Q: What does rSCAN give for a 2D form of platinum(IV) sulfide (ε_biax = +1.2% in plane)?
A: The wavenumber of the lowest-lying optical phonon at the Brillouin zone centre (negative if imaginary) is 294.7 cm^-1.

Q: What does SevenNet-0 (machine-learned potential) give for tetragonal Ba6GeSnO2 in P4/mmm, #123?
A: The E_f is -1.40 eV per atom.

Q: What does DFT (PBE) give for monoclinic AuInO3 in C2/c, #15 ((010) biaxial strain, ε = -2%)?
A: The E_strain is 7.397 meV/atom and the mean in-plane stress σ∥ (positive = tensile) is -3.936 GPa.

Task: estimate the MACE-MPA-0 (machine-learned potential) result for MgMn4O8 in F-43m.
Answer: cell volume per atom 11.7 Å³/atom

Task: estimate the DFT (PBEsol) result for monoclinic ordered Ge0.5Si2.5N4 in Pm, #6 (-3.6% biaxial strain in (100), no Poisson relaxation).
Answer: average nearest-neighbor distance 1.703 Å, distance from germanium to the closest atom in its first coordination shell 1.754 Å and longest Ge bond length in the first coordination shell 1.802 Å

Task: estimate the DFT (PBEsol) result for cubic Cs2PbGeI6 in Fm-3m, #225.
Answer: calculated minimum vertical band gap 0.747 eV

Task: estimate the DFT (PBE) result for In2GaP3 in Imm2.
Answer: E_f -0.28 eV per atom

Task: estimate the PET-OMat-S (machine-learned potential) result for monoclinic Pb6C5Ge in Cm, #8.
Answer: wavenumber of the lowest-lying optical phonon at the Brillouin zone centre (negative if imaginary) 41.48 cm^-1

Q: What does PBE+D3 give for orthorhombic Al4P2AsSb in Pmm2, #25 (-2% [010] uniaxial strain)?
A: The E_strain is 3.287 meV/atom and the axial stress under uniaxial loading (tensile positive) is -2.281 GPa.

Task: estimate the DFT (PBEsol) result for a sheet of CdCl2 (+1% uniaxial strain in its plane, at right angles to a shortest lattice vector).
Answer: wavenumber of the lowest-lying optical phonon at the Brillouin zone centre (negative if imaginary) 123.9 cm^-1

Q: What does PET-OMAD-S (machine-learned potential) give for rhombohedral CdSiPSb in R3m, #160?
A: The wavenumber of the lowest-lying optical phonon at the Brillouin zone centre (negative if imaginary) is 17.97 cm^-1.

Task: estimate the PET-OMAD-S (machine-learned potential) result for rhombohedral Mg2ZrTiS6 in R3, #146 (-1% [11-20] uniaxial strain).
Answer: wavenumber of the lowest-lying optical phonon at the Brillouin zone centre (negative if imaginary) 93.12 cm^-1

Q: What does WC give for tetragonal La2RuVO6 in P4/mmm, #123 (external pressure of 5 GPa)?
A: The DOS spin polarization near EF is 60.69 %.

Task: estimate the optB88-vdW result for MgFBr in P63/mmc (+1.2% uniaxial strain along [1-100]) (remark: doubtful: the cell may not be fully relaxed).
Answer: CBM effective mass 0.38 mₑ

Task: estimate the rev-vdW-DF2 result for tetragonal AgInSi in I4mm, #107.
Answer: D(E) averaged from about 0.2 eV below to about 0.2 eV above EF 0.433 states/eV per atom and Fermi velocity averaged over the Fermi surface 9.886 10⁵ m/s

Q: What does r2SCAN meta-GGA give for monoclinic NbTiO4 in Pc, #7?
A: The maximum local spin moment is 0.383 Bohr magnetons.